[MACE-MPA-0+D3(BJ) (machine-learned potential)] Ga3InP3As (space group Amm2, No. 38), uniaxial [001] strain of +0.5% (remark: without LO-TO splitting): highest optical phonon frequency at Γ = 361 cm⁻¹
[rVV10] Se (space group C2/m): shortest Se–neighbor distance in the first coordination shell = 2.327 Å, maximum first-shell Se–neighbour separation r_max = 2.327 Å
[PET-OMAD-S (machine-learned potential)] GaIr3 (space group I4/mcm, No. 140) (remark: without LO-TO splitting): highest optical phonon frequency at Γ = 281 cm⁻¹
[r²SCAN] Pd (palladium) (space group Fm-3m, No. 225), uniaxial [110] strain of +2.4%: D(E) averaged from about 0.2 eV below to about 0.2 eV above EF = 2.116 states/eV per atom, mean magnitude of the group velocity on the Fermi surface = 2.966 10⁵ m/s, intraband plasma frequency ωp (isotropic average) = 7.359 eV, direction-averaged resistivity scaling figure of merit (ρ0λ) = 4.350 10⁻¹⁶ Ω m², elastic strain energy = 2.732 meV/atom, σ (uniaxial, tension positive) = 2.143 GPa; vs observed: unstrained Pd (Fm-3m): plasma energy 5.5 eV
[HSE06] ordered Sn0.5Si0.5As (space group I-42d, No. 122): enthalpy of formation = 0.1 eV per atom
[MGGAC] AgMo3 (space group P2/m, No. 10): D(E) averaged from about 0.2 eV below to about 0.2 eV above EF = 0.732 states/eV per atom, mean magnitude of the group velocity on the Fermi surface = 4.079 10⁵ m/s
[HISS] AlMoTi (space group P63/mmc, No. 194), at the lattice parameters of TiNbAl: calculated bandgap energy = 0.0 eV
[r²SCAN] ZnMgSSe (space group Cc, No. 9): enthalpy of formation = -1.2 eV per atom